Calculations on La(Hf)–La(Hf) in polar orthorhombic HfO2 (space group #29) (most stable configuration of each charge state) with r²SCAN (remark: the pair may not be bound; not checked against measurements) yield a relaxation volume for q = -2, E_F at the VBM of 30.0 Å^3, an Ω_rel for q = -2 with E_F at the conduction-band minimum of 26.5 Å^3, a slope of defect formation energy vs. (001) biaxial tensile strain, charge state -2, Fermi level at VBM of -529 meV/% and a first derivative of the defect formation energy with respect to tensile strain, [100] uniaxial stress, q = -2, Fermi level pinned at the top of the valence band of -124 meV/%.
With DD-r2SCAN, we obtain for Ga(i)–As(N) in GaN (most stable configuration of each charge state) (remark: not checked against measurements) a relaxation volume for q = +1, E_F at the VBM of 37.1 Å^3, an Ω_rel for q = +1 with E_F at the conduction-band minimum of 43.2 Å^3, a slope of defect formation energy vs. (001) biaxial tensile strain, charge state +1, Fermi level at VBM of -803 meV/%, a dE_f/dε for uniaxial stress ∥ [100] (ε > 0 in tension, q = +1, E_F = E_VBM, min. over orientations) of -317 meV/% and a max. dE_f/dε over orientations (uniaxial stress ∥ [100], tensile ε > 0, q = +1, E_F = E_VBM) of -176 meV/%.
Calculations on He trapped at a vacancy of Si in Ni3Si (space group Pm-3m) (He next to 12 Ni) with r²SCAN (remark: rough, from a coarse k-mesh) yield a trace of the relaxation volume tensor of 1.2 Å^3.
With DD-r2SCAN, we obtain for Ga on In's site next to a vacancy of In in bixbyite In2O3 (space group Ia-3) (in its lowest form at each charge) (remark: not checked against measurements) a relaxation volume for q = -3, E_F at the VBM of 1.0 Å^3, an Ω_rel for q = -3 with E_F at the conduction-band minimum of -16.1 Å^3, a (dE_f/dε_∥)_min over orientations, (001) biaxial strain, tension positive, q = -3, E_F = E_VBM of -29 meV/%, a maximum dE_f/dε over defect orientations for biaxial tensile strain in the (001) plane, q = -3, E_F at the VBM of -2 meV/%, a dE_f/dε for uniaxial stress ∥ [110] (ε > 0 in tension, q = -3, E_F = E_VBM, min. over orientations) of -52 meV/% and a max. dE_f/dε over orientations (uniaxial stress ∥ [110], tensile ε > 0, q = -3, E_F = E_VBM) of 32 meV/%.
Calculations on H(i)–Y(Al) in alpha-Al2O3 (space group #167) (most stable configuration of each charge state) with DD-r2SCAN (remark: not checked against measurements) yield a relaxation volume for q = +1, E_F at the VBM of 15.7 Å^3, an Ω_rel for q = +1 with E_F at the conduction-band minimum of 23.8 Å^3, a slope of defect formation energy vs. (001) biaxial tensile strain, charge state +1, Fermi level at VBM of -420 meV/%, a dE_f/dε for uniaxial stress ∥ [100] (ε > 0 in tension, q = +1, E_F = E_VBM, min. over orientations) of -170 meV/% and a max. dE_f/dε over orientations (uniaxial stress ∥ [100], tensile ε > 0, q = +1, E_F = E_VBM) of -120 meV/%.
With DD-r2SCAN, we obtain for Vac(P)–N(P) in InP (most stable configuration of each charge state) a relaxation volume for q = +3, E_F at the VBM of 2.7 Å^3, an Ω_rel for q = +3 with E_F at the conduction-band minimum of 44.8 Å^3, a (dE_f/dε_∥)_min over orientations, (001) biaxial strain, tension positive, q = +3, E_F = E_VBM of -49 meV/%, a maximum dE_f/dε over defect orientations for biaxial tensile strain in the (001) plane, q = +3, E_F at the VBM of 8 meV/%, a dE_f/dε for uniaxial stress ∥ [110] (ε > 0 in tension, q = +3, E_F = E_VBM, min. over orientations) of -44 meV/% and a max. dE_f/dε over orientations (uniaxial stress ∥ [110], tensile ε > 0, q = +3, E_F = E_VBM) of 4 meV/%.
With r²SCAN, we obtain for F(O)–F(O) in Si2N2O (space group #36) (most stable configuration of each charge state) (remark: the pair may not be bound; not checked against measurements) a relaxation volume for q = +2, E_F at the VBM of -2.5 Å^3, an Ω_rel for q = +2 with E_F at the conduction-band minimum of 18.8 Å^3, a slope of defect formation energy vs. (001) biaxial tensile strain, charge state +2, Fermi level at VBM of 74 meV/% and a first derivative of the defect formation energy with respect to tensile strain, [100] uniaxial stress, q = +2, Fermi level pinned at the top of the valence band of 101 meV/%.
With DD-r2SCAN, we obtain for Zr(Al)–Ge(Al) in AlN (most stable configuration of each charge state) (remark: the pair may not be bound; not checked against measurements) a relaxation volume for q = +2, E_F at the VBM of 9.3 Å^3, an Ω_rel for q = +2 with E_F at the conduction-band minimum of 23.4 Å^3, a slope of defect formation energy vs. (001) biaxial tensile strain, charge state +2, Fermi level at VBM of -48 meV/%, a dE_f/dε for uniaxial stress ∥ [100] (ε > 0 in tension, q = +2, E_F = E_VBM, min. over orientations) of -29 meV/% and a max. dE_f/dε over orientations (uniaxial stress ∥ [100], tensile ε > 0, q = +2, E_F = E_VBM) of -11 meV/%.
With HSEsol, we obtain for Vac(Be)–Vac(Be) in wurtzite BeO (most stable configuration of each charge state) (remark: not checked against measurements) a relaxation volume for q = -2, E_F at the VBM of 6.3 Å^3, an Ω_rel for q = -2 with E_F at the conduction-band minimum of -9.6 Å^3, a slope of defect formation energy vs. (001) biaxial tensile strain, charge state -2, Fermi level at VBM of -236 meV/%, a dE_f/dε for uniaxial stress ∥ [100] (ε > 0 in tension, q = -2, E_F = E_VBM, min. over orientations) of -97 meV/% and a max. dE_f/dε over orientations (uniaxial stress ∥ [100], tensile ε > 0, q = -2, E_F = E_VBM) of -80 meV/%.
With DD-r2SCAN, we obtain for Zn(Ga)–Li(Ga) in β-Ga2O3 (space group #12) (most stable configuration of each charge state) (remark: the pair may not be bound; not checked against measurements) a relaxation volume for q = -2, E_F at the VBM of 6.2 Å^3 and an Ω_rel for q = -2 with E_F at the conduction-band minimum of -8.2 Å^3.
Calculations on Ga(Zn)–Ag(Zn) in ZnO (most stable configuration of each charge state) with DD-r2SCAN (remark: not checked against measurements) yield a defect relaxation volume for q = 0 of 6.9 Å^3, a dE_f/dε for biaxial strain in the (001) plane, tension positive, q = 0 of -73 meV/%, a lowest slope of formation energy vs. tensile strain among defect orientations, uniaxial stress along [100], charge 0 of -27 meV/% and a dE_f/dε for uniaxial stress ∥ [100] (ε > 0 in tension, q = 0, max. over orientations) of -16 meV/%.
With HSEsol, we obtain for Mg on Si's site next to interstitial Li in alpha-quartz SiO2 (space group P3221) (in its lowest form at each charge) (remark: not checked against measurements) a relaxation volume for q = -1, E_F at the VBM of 25.0 Å^3, an Ω_rel for q = -1 with E_F at the conduction-band minimum of 8.3 Å^3, a slope of defect formation energy vs. (001) biaxial tensile strain, charge state -1, Fermi level at VBM of -119 meV/%, a dE_f/dε for uniaxial stress ∥ [100] (ε > 0 in tension, q = -1, E_F = E_VBM, min. over orientations) of -78 meV/% and a max. dE_f/dε over orientations (uniaxial stress ∥ [100], tensile ε > 0, q = -1, E_F = E_VBM) of -4 meV/%.